Calculated properties

We ran r2SCAN on ScNbCu in P4/nmm and found that its bulk modulus is 103 GPa.
We ran r2SCAN on ZrAu6Zn in C2/m and found that its absorption of a small sphere in water (400 to 700 nm) is 13 μm²/μm³ and its absorption of a small sphere in water (700 to 1350 nm) is 4.1 μm²/μm³.
We ran r2SCAN on CaCoNiP<sub>2</sub> in I-4m2 and found that its shear modulus is 96.2 GPa, its Young's modulus is 228 GPa, its Poisson ratio is 0.19, its density is 5.19 g/cm³, its hydrostatic bulk modulus is 121 GPa and its universal anisotropy index is 0.12.
When Zr<sub>7</sub>Bi<sub>2</sub> in P-62m is calculated with r2SCAN, the colour CIELAB (L*) is 78, the colour CIELAB (a*) is 2, the colour CIELAB (b*) is 5 and the colour CIELAB (C*) is 5.
We ran r2SCAN on Pd<sub>5</sub>Ga in C2/m and found that its colour CIELAB (L*) is 83, its colour CIELAB (a*) is 1, its colour CIELAB (b*) is 4 and its colour CIELAB (C*) is 4.
We ran r2SCAN on the 121Sb Mössbauer spectrum of FeSbS in P21/c and found that its isomer shift against InSb (Sb) is -0.81 mm/s, its quadrupole coupling (Sb) is -15.08 mm/s, its field gradient Vzz (Sb) is 34.4 ×10²¹ V/m² and its field gradient's asymmetry (Sb) is 0.20.
We ran r2SCAN+rVV10 on C<sub>13</sub>H<sub>13</sub>FN<sub>2</sub>OS in P-1 and found that its energy of formation is -0.17 eV/atom.
We ran r2SCAN+rVV10 on C<sub>4</sub>H<sub>7</sub>NO<sub>5</sub> in P2<sub>1</sub>2<sub>1</sub>2<sub>1</sub> and found that its electron density of states mass is 5.9 m_e, its effective density of conduction states at 300 K is 3.6e+20 per cm³, its distance to the next conduction band is 0.00 eV, its hole mass is 12 m_e, its hole density of states mass is 10 m_e and its effective density of valence states at 300 K is 8.4e+20 per cm³.